Within r2SCAN+rVV10, amorphous Si–O–N (40.8 at.% Si, 14.2 at.% O and 45 at.% N) (remark: a learned potential made the glass) is found to have a density of 2.953 g/cm³, a tensile modulus of 221 GPa, an avg. CN of cations of 4.04, a bond length (mean) of 1.721 Å and an energy of formation ΔEf of -1.45 eV atom⁻¹.